Computed values

Formula & Symmetry & Case & Theory & Result \\
\hline
trigonal Na$_4$PNF$_2$ & P3m1 & at 9 GPa & PBE & a-axis lattice constant 3.597 Å; lattice constant c 9.799 Å; ρ$_{calc}$ 2.646 g/cc; mean nearest-neighbor separation 2.135 Å; min. Na–1NN distance 2.077 Å; distance from Na to its farthest first-shell neighbor 2.410 Å \\
orthorhombic potassium aurate & Cmcm & - & r2SCAN0 & calculated bandgap 4.22 eV \\